First-principles data

With r²SCAN, we obtain for Hf4AuC2As (P-6m2) a partial DOS of Hf 5d states at E_F per eV and Hf atom of 0.54, a partial DOS of Au 5d states at E_F per eV and Au atom of 0.090, a partial DOS of C 2p states at E_F per eV and C atom of 0.10, a partial DOS of As 4s states at E_F per eV and As atom of 0.003 and a partial DOS of As 4p states at E_F per eV and As atom of 0.26.
With r²SCAN, we obtain for GaZnCu2Y (Imm2, orthorhombic) a partial DOS of Y 4d states at E_F per eV and Y atom of 1.01, a partial DOS of Cu 3d states at E_F per eV and Cu atom of 0.14, a partial DOS of Zn 3d states at E_F per eV and Zn atom of 0.016, a partial DOS of Ga 4s states at E_F per eV and Ga atom of 0.048 and a partial DOS of Ga 4p states at E_F per eV and Ga atom of 0.70.